We ran r2SCAN on orthorhombic ZrTiNi2 [Amm2, orthorhombic] and found that its D_calc is 7.05 g/cm^3, its E_hull (compound itself excluded from the hull) is 39 meV atom⁻¹, its cohesive energy E_c is 5.31 eV atom⁻¹ and its electronic DOS g(E_F) is 0.55 per eV per atom.

When Hf6N [P-31m] is calculated with r2SCAN, the computed bandgap energy is 0.00 eV.

When Ta12Al8CN3 [R32] (no spin) is calculated with r2SCAN, the ΔH_f is -0.68 eV atom⁻¹.

We ran r2SCAN+rVV10 on monoclinic Sc2GeO5 [C2/c, monoclinic] and found that its cell volume per atom is 12.3 Å³ per atom.

We ran r2SCAN+rVV10 on monoclinic CuHgGaTe3 [Cm, monoclinic] (temperature: 300) and found that its four-phonon scattering fraction for heat-carrying modes at room temperature from the Boltzmann transport equation with r2SCAN is 24.7 % and its phonon MFP at 50% of cumulative κ_L at room temperature from the Boltzmann transport equation with r2SCAN is 77.1 nm.

We ran HSE06 on orthorhombic Ba4InSbO8 [Cmmm, orthorhombic] and found that its computed direct band gap is 4.30 eV and its computed electronic band gap E_g with SOC included is 4.22 eV.

We ran r2SCAN on a monoclinic Rh2PtSn4(10-1) slab [C2/m, monoclinic] and found that its surface energy is 1.07 J m⁻².

When Ag24SbP7Se32 [Cm] is calculated with r2SCANh, the cell volume per atom is 24.9 Å³ per atom.

We ran r2SCAN+D4 on monoclinic Au3F8 [P21/c, monoclinic] and found that its B_0 is 29 GPa.

When Ba2TiSi2O8 [P4bm] is calculated with r2SCAN for the defects, against the other code's G0W0 band edges, the p-type doping limit above the G0W0 VBM is 2.75 eV.

When NdGa3(BO3)4 [R32] is calculated with HSE06 (remark: 4f levels left out), the computed direct band gap is 6.80 eV and the computed electronic band gap E_g with SOC included is 6.61 eV.

When Al31C16SbSe8S8 [P1] is calculated with r2SCANh, the net magnetization is 0.00 μB per atom.